Computed values

A pair of substitutional tantalum (replacing ruthenium) and interstitial nitrogen atoms in elemental ruthenium (Ru) in P6_3/mmc (separated by 4.29 Å, 1 host atom adjacent to both, 6 Ru around N, 96-site supercell) was studied in r2SCAN meta-GGA, where its shortest nitrogen-ruthenium distance equals 1.98 Å.